Task: estimate the r²SCAN, harmonic result for Ca6TiO8 (Fm-3m, #225).
Answer: minimum optical phonon frequency at q = 0 (r2SCAN, imaginary given as negative) 131 cm⁻¹, highest Γ-point phonon frequency without LO-TO splitting (r2SCAN) 587 cm⁻¹, lowest r2SCAN vibrational frequency among modes that double the unit cell (negative for an imaginary mode) 111 cm⁻¹, softest unstable phonon frequency calculated with the r2SCAN functional (negative, or 0 if there is none) 0 cm⁻¹, ω_max (r2SCAN) 614 cm⁻¹ and phonon DOS centroid (r2SCAN) 321 cm⁻¹